Within hybrid DFT (HSE06), the (100) surface of NaCdPS4 (I-4) (9.6 Å film) is found to have a valence band maximum below the vacuum level of 6.61 eV.
The (0 1 0) face of Cu₂SiS₃ (Fdd2) (d_slab = 5.5 Å) was studied in DFT (LDA), where its valence band maximum below the vacuum level equals 5.40 eV.
Within HSEsol, the (0 0 1) face of Hg₃ZrSe₂Br₆ (P2₁/c) (d_slab = 20.3 Å) is found to have a valence band maximum below the vacuum level of 6.69 eV.
Within DFT-PBEsol, a nanosheet of WSTe is found to have a valence band maximum below the vacuum level of 5.00 eV.
A (11-20) film of GdCuO2 (about 7 Å thick (on the ordered crystal's own axes)) was studied in hybrid DFT (HSE06), where its valence band maximum below the vacuum level equals 4.68 eV.
Within MVS, the (1 1 0) face of Ti₃Te₄ (C2/m) (d_slab = 7.1 Å) is found to have a valence band maximum below the vacuum level of 4.69 eV.
Within hybrid DFT (HSE06), the (1 0 0) face of CdZn₄S₅ (Imm2) (d_slab = 5.8 Å) is found to have a valence band maximum below the vacuum level of 6.65 eV.
A sheet of WMoS3Se (Pmn21) (1 layer) was studied in HSE06+D3 (remark: doubtful), where its valence band maximum below the vacuum level equals 6.25 eV.
The (1 0 0) face of KPbF₂Br (Cmcm) (d_slab = 8.9 Å) was studied in vdW-DF-cx, where its valence band maximum below the vacuum level equals 5.99 eV.
Within hybrid DFT (HSE06), the (1 0 0) face of TlSe-type InGaTe₂ (d_slab = 4.1 Å) is found to have a valence band maximum below the vacuum level of 5.43 eV.
The (101̄0) face of Ca₂H₃Br (P3̄m1) (d_slab = 10.0 Å) was studied in DFT (r2SCAN), where its valence band maximum below the vacuum level equals 3.42 eV.
Within DFT (r2SCAN), the (010) surface of La2YIn3Te6 (C2/m) (20.0 Å film) is found to have a valence band maximum below the vacuum level of 3.64 eV.
Within N12, the (0 1 0) face of In₅N₂AsSb₂ (Cm) (d_slab = 4.0 Å) is found to have a valence band maximum below the vacuum level of 4.75 eV.
Within DFT (r2SCAN), a (001) film of MgCd4O5 (about 9 Å thick, with Hg for the outermost Cd) is found to have a valence band maximum below the vacuum level of 5.11 eV.
The (10-10) surface of Pb3Sn3S2Se4 (P-3m1) (10.9 Å film) was studied in HISS, where its valence band maximum below the vacuum level equals 4.97 eV.
The (0 1 0) face of Ag₂GeSTe₂ (Cmc2₁) (d_slab = 7.3 Å) was studied in DFT-PBEsol, where its valence band maximum below the vacuum level equals 5.12 eV.